Compound & Symmetry & Case & Theory & Result \\
\hline
triclinic RbErSbF$_{7}$ & P$\bar{1}$ & - & r²SCAN+rVV10 & energy of formation -3.43 eV per atom \\
orthorhombic KCdGaAs$_{2}$(010) slab & Pnma & - & r²SCAN+rVV10 & surface energy 0.51 J/m² \\
Mg5ZnSb4 & P3m1 & temperature: 300 & r2SCAN meta-GGA & lattice thermal conductivity in its best direction at 300 K by the Boltzmann equation in r2SCAN 1.11 W/(m K); mean lattice thermal conductivity with one isotope of each element at 300 K by the Boltzmann equation in r2SCAN 1.02 W/(m K); share of the heat-carrying phonons' scattering that is by four-phonon collisions at 300 K by the Boltzmann equation in r2SCAN 12.0 %; free path beyond which half of the heat is carried at 300 K by the Boltzmann equation in r2SCAN 5.7 nm; lattice thermal conductivity along a at 300 K by the Boltzmann equation in r2SCAN 1.11 W/(m K); lattice thermal conductivity along b at 300 K by the Boltzmann equation in r2SCAN 1.11 W/(m K) \\
Gd3BiO3 & C2/m & - & r2SCAN meta-GGA & computed band gap 0.59 eV \\
Cl2 F1 Ga1 O3 S1 & P1 & - & r²SCAN+rVV10 & volume 19.8 Å³ per atom \\
cubic LiAgSb & F$\bar{4}$3m & spin-orbit: if heavy & Eliashberg theory (on r²SCAN's linear response, with PBEsol's spin-orbit correction) & coherence length without defects in r2SCAN, with any correction for spin-orbit coupling 2167 nm; product of λ and the phonons' mean square energy in r2SCAN, with any correction for spin-orbit coupling 110 meV² \\
tetragonal Zr$_{3}$Si$_{2}$ & P4/mbm & - & r2SCAN meta-GGA & volume 18.7 Å³ per atom \\
triclinic YBiB$_{15}$C$_{11}$N$_{15}$H$_{26}$Te$_{3}$ & P1 & - & r²SCAN+rVV10 & energy of formation -0.75 eV per atom \\
Zr2N & P42/mnm & (221) surface & r2SCAN meta-GGA & surface energy 2.23 J/m² \\
palmierite-type strontium orthovanadate(0001) slab & - & - & r2SCAN meta-GGA & surface energy 0.81 J/m² \\
Ti3B2C2 & R-3m & - & r2SCAN meta-GGA & phonon-limited resistivity at 300 K along the best direction in r2SCAN 8.93 μΩ cm; ratio of the highest to the lowest resistivity by direction in r2SCAN 1.04; phonon-limited resistivity at 77 K by Ziman's formula in r2SCAN 0.26 μΩ cm; rise of the phonon-limited resistivity with temperature at 300 K in r2SCAN 0.558 % per K; Drude lifetime of the electrons at 300 K in r2SCAN 36.6 fs; plasma energy in r2SCAN 3.82 eV \\
BaAu2O4 & I41/a & - & r²SCANh, of the electrons alone, at long wavelengths & birefringence 0.324; refractive index 2.333 \\